Ta3PbS6 in P63/mcm
functional: GAM
near-Fermi-level density of states (DOS, window half-width ≈ 0.4 eV): 0.316 states/eV per atom

rhombohedral GaPd2Sr in R-3m, neutral missing Sr atom (16-fold site), 48-atom cell
functional: HSE06 hybrid DFT
near-Fermi-level density of states (DOS, window half-width ≈ 0.4 eV): 0.343 states/eV per atom

BaCa4Zn in P4/mmm, neutral H interstitial, 24-atom cell
functional: SOGGA
near-Fermi-level density of states (DOS, window half-width ≈ 0.4 eV): 1.117 states/eV per atom

trigonal SnAg7Au3 in P3m1, neutral interstitial Sn, 33-atom cell
functional: optB88-vdW
near-Fermi-level density of states (DOS, window half-width ≈ 0.4 eV): 0.291 states/eV per atom

rhombohedral ZnCo2RhSc4 in R-3m
functional: r2SCAN meta-GGA
near-Fermi-level density of states (DOS, window half-width ≈ 0.4 eV): 0.583 states/eV per atom
spin polarization near the Fermi level: -2.73 %
largest on-site spin moment: 1.356 μB

MgNiZn11 in P-1
functional: BEEF-vdW
remark: doubtful: the k-mesh, or the interpolation on it, may be too coarse
near-Fermi-level density of states (DOS, window half-width ≈ 0.4 eV): 0.315 states/eV per atom

cubic PdRhV6 in Pm-3, neutral interstitial C atom, 32-atom cell
functional: r²SCAN+SOC
near-Fermi-level density of states (DOS, window half-width ≈ 0.4 eV): 1.041 states/eV per atom

orthorhombic Si2CGe in Pmm2, Sn dopant on a Si site (site 6 of 6), 1 in 24
functional: r²SCAN+rVV10
near-Fermi-level density of states (DOS, window half-width ≈ 0.4 eV): 0.102 states/eV per atom

WMo in Amm2
functional: HSE12
near-Fermi-level density of states (DOS, window half-width ≈ 0.4 eV): 0.361 states/eV per atom

tetragonal Ga6Sr in P4/mmm, neutral missing Ga atom (3-fold site), 28-atom cell
functional: HSEsol
near-Fermi-level density of states (DOS, window half-width ≈ 0.4 eV): 0.247 states/eV per atom

orthorhombic HfBe2 in Cmmm
functional: LAK
near-Fermi-level density of states (DOS, window half-width ≈ 0.4 eV): 0.489 states/eV per atom

monoclinic Ga2Zn4Ba3 in C2/m, Cd dopant on a Zn site (next to 2 Ga and 1 Zn), 1 in 12
functional: HSE03
near-Fermi-level density of states (DOS, window half-width ≈ 0.4 eV): 0.664 states/eV per atom

trigonal La2CaTe3 in P-3m1
functional: HISS
near-Fermi-level density of states (DOS, window half-width ≈ 0.4 eV): 0.355 states/eV per atom

SnTaZr2Se8, neutral Sn antisite on the Se site (site 7 of 8) in a sheet, 36-atom cell
functional: r2SCAN meta-GGA
near-Fermi-level density of states (DOS, window half-width ≈ 0.4 eV): 0.166 states/eV per atom

beta-Ta2N, Ge dopant on a Ta site, 5.56% Ge
functional: HSE06 hybrid DFT
near-Fermi-level density of states (DOS, window half-width ≈ 0.4 eV): 0.259 states/eV per atom

Ta3NbV2C3 in Cm, neutral V interstitial, 27-atom cell
functional: r²SCAN+SOC
near-Fermi-level density of states (DOS, window half-width ≈ 0.4 eV): 0.401 states/eV per atom

orthorhombic La3PSe2 in Immm
functional: TASK
near-Fermi-level density of states (DOS, window half-width ≈ 0.4 eV): 0.415 states/eV per atom

tetragonal Hf5Si4 in P41212
functional: DFT (PBEsol)
near-Fermi-level density of states (DOS, window half-width ≈ 0.4 eV): 0.500 states/eV per atom

monoclinic Sn6Au3Ni2Co in C2/m
functional: DFT (PBEsol)
near-Fermi-level density of states (DOS, window half-width ≈ 0.4 eV): 0.484 states/eV per atom

AlCr2C MAX phase, Pd dopant on a Cr site, 1 in 16
functional: DFT (PBEsol)
near-Fermi-level density of states (DOS, window half-width ≈ 0.4 eV): 0.767 states/eV per atom
spin polarization near the Fermi level: 2.97 %
net spin magnetisation per cell: 1.834 μB
largest on-site spin moment: 0.611 μB

monoclinic InLa3O3 in C2/m
functional: HISS+SOC
remark: doubtful
near-Fermi-level density of states (DOS, window half-width ≈ 0.4 eV): 0.144 states/eV per atom

Ba2Cu4SnGe3 in P-4m2, neutral Ba vacancy, 30-atom cell
functional: BEEF-vdW
near-Fermi-level density of states (DOS, window half-width ≈ 0.4 eV): 0.516 states/eV per atom

tetragonal AgAu4 in I4/m, Zn dopant on an Ag site, 25% Zn
functional: r2SCAN meta-GGA
near-Fermi-level density of states (DOS, window half-width ≈ 0.4 eV): 0.275 states/eV per atom

trigonal VAgK2Cl6 in P-3m1
functional: DFT-LDA
near-Fermi-level density of states (DOS, window half-width ≈ 0.4 eV): 0.408 states/eV per atom
spin polarization near the Fermi level: 99.72 %
largest on-site spin moment: 2.134 μB